Simulation summary

DFT-PBEsol gives ordered In0.75Ga0.25Sb (P3m1, trigonal) (biaxially strained by +3% in the (0001) plane) (remark: doubtful) a N(E) within ~0.2 eV of EF of 0.049 states/eV per atom and a strain-induced change in total energy of 16.38 meV per atom.
DFT-r2SCAN predicts that HfW4C5 (R-3m, rhombohedral) (constrained to the HfTa4C5 lattice) (remark: doubtful) has a N(E) within ~0.2 eV of EF of 0.408 states/eV per atom.
revPBE gives TiNbSi4 (F222, orthorhombic) (biaxially strained by +1.5% in the (100) plane) a N(E) within ~0.2 eV of EF of 0.279 states/eV per atom.
PBE+D3(BJ) predicts that VPt2Se4Te2 (P-3m1, trigonal) (biaxially strained by -2% in the (0001) plane) has a N(E) within ~0.2 eV of EF of 0.477 states/eV per atom, a spin polarisation of the electronic states near the Fermi level of 65.40 %, a maximum spin magnetic moment on a single atom of 1.577 μB, a strain-induced change in total energy of 7.074 meV per atom and an average in-plane normal stress (+ tensile, − compressive) of -2.240 GPa.
DFT-PBE gives WMo3N4 (P-3m1) (-2.25% uniaxial strain along [0001]) a N(E) within ~0.2 eV of EF of 0.376 states/eV per atom.
DFT-PBEsol predicts that HfCrNO (R3m, rhombohedral) (constrained to the HfTiNO lattice) has a N(E) within ~0.2 eV of EF of 0.432 states/eV per atom, a mean Fermi velocity ⟨vF⟩ of 2.489 10⁵ m/s, a spin polarisation of the electronic states near the Fermi level of -82.41 % and a maximum spin magnetic moment on a single atom of 1.138 μB.
DFT-PBEsol predicts that YHf2Zr (P-6m2, hexagonal) (pressurized to 1 GPa) has a N(E) within ~0.2 eV of EF of 0.907 states/eV per atom and a mean Fermi velocity ⟨vF⟩ of 2.687 10⁵ m/s.
DFT-PBEsol predicts that B2 nickel monoaluminide (constrained to the RuAl lattice) has a N(E) within ~0.2 eV of EF of 0.463 states/eV per atom, a mean Fermi velocity ⟨vF⟩ of 6.909 10⁵ m/s and a maximum spin magnetic moment on a single atom of 0.000 μB.
DFT-PBEsol predicts that Cu7Ni (Fm-3m, cubic) (biaxially strained by -2.4% in the (001) plane) has a N(E) within ~0.2 eV of EF of 0.325 states/eV per atom, a strain-induced change in total energy of 7.795 meV per atom and an average in-plane normal stress (+ tensile, − compressive) of -4.730 GPa.
DFT (LDA) gives RhCo (Pm-3m, cubic) (remark: not the ground state) a N(E) within ~0.2 eV of EF of 2.137 states/eV per atom, a mean Fermi velocity ⟨vF⟩ of 2.626 10⁵ m/s, a spin polarisation of the electronic states near the Fermi level of -26.70 %, a maximum spin magnetic moment on a single atom of 1.547 μB and a relative energy E_rel (reference: Cmmm structure) of -48.96 meV per atom.
DFT-PBEsol gives TaRe (Cmmm, orthorhombic) (+1% strain applied along the [010] axis) a N(E) within ~0.2 eV of EF of 0.517 states/eV per atom, a mean Fermi velocity ⟨vF⟩ of 6.854 10⁵ m/s, a strain-induced change in total energy of 1.638 meV per atom and a uniaxial stress (+ tensile, − compressive) of 3.136 GPa.
MS2 predicts that γ′-TaCo3 has a N(E) within ~0.2 eV of EF of 0.575 states/eV per atom and a mean Fermi velocity ⟨vF⟩ of 3.200 10⁵ m/s.
DFT-PBE predicts that CuPt-ordered GaAs0.5Sb0.5 (R3m, rhombohedral) (remark: doubtful) has a N(E) within ~0.2 eV of EF of 0.030 states/eV per atom.
DFT-r2SCAN gives FeNiP2I2 (Pm) (at 6 GPa) a N(E) within ~0.2 eV of EF of 0.471 states/eV per atom.
DFT-r2SCAN gives TiWN2 (P4/mmm, tetragonal) a N(E) within ~0.2 eV of EF of 0.490 states/eV per atom.
DFT-PBEsol predicts that W2TaSi3 (Cm) has a N(E) within ~0.2 eV of EF of 0.476 states/eV per atom.
BLYP predicts that SrAg2Hg (Cmcm, orthorhombic) has a N(E) within ~0.2 eV of EF of 0.390 states/eV per atom.
DFT (LDA) gives WCo7 (Pmm2) (on the lattice of FeCo7) a N(E) within ~0.2 eV of EF of 1.109 states/eV per atom, a spin polarisation of the electronic states near the Fermi level of -19.36 % and a maximum spin magnetic moment on a single atom of 1.543 μB.
DFT-PBE gives Co2HfV2 (I4/mmm, tetragonal) a N(E) within ~0.2 eV of EF of 0.784 states/eV per atom.
PBEsol+SOC gives PtCu3 (C2/m, monoclinic) ((100) biaxial strain, ε∥ = -2.25%, ε⊥ = 0) a N(E) within ~0.2 eV of EF of 0.390 states/eV per atom and a mean Fermi velocity ⟨vF⟩ of 5.930 10⁵ m/s.
DFT-PBE predicts that Fe2Ni5 (C2/m, monoclinic) has a N(E) within ~0.2 eV of EF of 1.040 states/eV per atom, a spin polarisation of the electronic states near the Fermi level of -69.12 % and a maximum spin magnetic moment on a single atom of 2.712 μB.
DFT-PBEsol predicts that MnVSi2 (P21, monoclinic) (-2.4% strain applied along the [010] axis) has a N(E) within ~0.2 eV of EF of 0.807 states/eV per atom, a spin polarisation of the electronic states near the Fermi level of 5.14 %, a maximum spin magnetic moment on a single atom of 0.703 μB, a strain-induced change in total energy of 7.436 meV per atom and a uniaxial stress (+ tensile, − compressive) of -8.051 GPa.
DFT-PBE predicts that ZrTi2TaVN5 (Imm2) (-3% uniaxial strain along [001]) has a N(E) within ~0.2 eV of EF of 0.520 states/eV per atom, a spin polarisation of the electronic states near the Fermi level of 18.92 %, a maximum spin magnetic moment on a single atom of 1.034 μB, a strain-induced change in total energy of 11.26 meV per atom and a uniaxial stress (+ tensile, − compressive) of -11.75 GPa.
DFT (LDA) predicts that RuCoNi2 (R3m, rhombohedral) has a N(E) within ~0.2 eV of EF of 1.410 states/eV per atom, a spin polarisation of the electronic states near the Fermi level of -23.30 % and a maximum spin magnetic moment on a single atom of 1.552 μB.
DFT-PBE predicts that Cu5NiSn2 (Pmm2, orthorhombic) (+0.8% strain applied along the [010] axis) has a N(E) within ~0.2 eV of EF of 0.355 states/eV per atom, a strain-induced change in total energy of 0.373 meV per atom and a uniaxial stress (+ tensile, − compressive) of 1.033 GPa.
DFT-PBE predicts that Ni2Cu3 (C2/m) (+2% biaxial strain in the (001) plane) (remark: doubtful) has a N(E) within ~0.2 eV of EF of 0.777 states/eV per atom.
DFT-r2SCAN predicts that HfCo2 (Fd-3m, cubic) (pressurized to 12 GPa) has a N(E) within ~0.2 eV of EF of 1.218 states/eV per atom.
DFT-PBEsol predicts that WMoN2 (Imm2) (-0.5% uniaxial strain along [100]) (remark: doubtful: the average over energy may be far from the value at the Fermi level itself, and can even change the other way) has a N(E) within ~0.2 eV of EF of 0.420 states/eV per atom.
DFT-PBE predicts that ordered Ta0.5Nb0.5As0.5Sb0.5 (Imm2, orthorhombic) has a N(E) within ~0.2 eV of EF of 0.234 states/eV per atom and a mean Fermi velocity ⟨vF⟩ of 3.594 10⁵ m/s.
rev-vdW-DF2 predicts that NbWS4 (P-6m2, hexagonal) (biaxially strained by -0.8% in the (0001) plane) has a N(E) within ~0.2 eV of EF of 0.426 states/eV per atom, a strain-induced change in total energy of 2.154 meV per atom and an average in-plane normal stress (+ tensile, − compressive) of -2.188 GPa.
DFT-PBEsol gives MnFeNi2 (Pmmm, orthorhombic) (biaxially strained by +2.4% in the (001) plane) (remark: not the ground state) a N(E) within ~0.2 eV of EF of 1.313 states/eV per atom, a mean Fermi velocity ⟨vF⟩ of 2.265 10⁵ m/s, a spin polarisation of the electronic states near the Fermi level of 35.23 %, a maximum spin magnetic moment on a single atom of 2.339 μB, a strain-induced change in total energy of 16.09 meV per atom and an average in-plane normal stress (+ tensile, − compressive) of 9.289 GPa.
DFT (LDA) gives BiVS4 (P2/m, monoclinic) (biaxially strained by +3% in the (100) plane) a N(E) within ~0.2 eV of EF of 0.410 states/eV per atom and a maximum spin magnetic moment on a single atom of 0.122 μB.